First-principles data

Calculations on a two-dimensional (2D) nanosheet of monoclinic Sb6S3Se2Te4 (Cm) (N = 2 layers) with HSE06+D3 (remark: doubtful) yield an electron affinity (EA) of 4.3 eV. With HSE06, we obtain for a neutral vacant oxygen site (Va(O)) in trigonal Ti6NO2 (P-31m) (periodic cell with 27 atoms) an average DOS within approximately ±0.4 eV of the Fermi level of 0.404 states/eV per atom. Calculations on In substituting for Nb in CeNbO4 (C2/c) (1 in 4) with PBEsol yield a lattice parameter a of 7.133 Å, a length of lattice vector b of 11.14 Å, a unit cell dimension c of 5.168 Å, a mean dopant–neighbour distance over the 4 closest atoms of 2.094 Å and a volumetric strain based on volume per atom of -0.200 %. Calculations on the monoclinic NaPSe3(110) surface (C2/m) (12.0 Å thick layer) with HSE06 yield a theoretical energy band gap of 2.3 eV. With r2SCAN+rVV10, we obtain for Co substituting for Cr in NbCrN (P4/nmm) (1 in 8) (remark: doubtful) a substitution energy of 0.2 eV. With HSE06, we obtain for the tetragonal CdBa2(110) surface (I4/mmm) (11.9 Å thick layer) an average DOS within approximately ±0.2 eV of the Fermi level of 0.922 states/eV per atom. With PBEsol, we obtain for a substitutional bismuth impurity at the titanium site (Bi(Ti)) in rhombohedral InTi3N (R-3m) (1 of 21 replaced) a substitution energy of 4.0 eV. With PBEsol, we obtain for tetragonal CrBa2O3F (P4/nmm) a direction-averaged hole mass mh (harmonic mean) of 2.112 m_0, a Voigt–Reuss–Hill shear modulus of 45.12 GPa, an E_VRH of 117.1 GPa, a stiffness matrix element C11 of 192.3 GPa, a stiffness matrix element C12 of 71.83 GPa and a stiffness matrix element C13 of 62.97 GPa.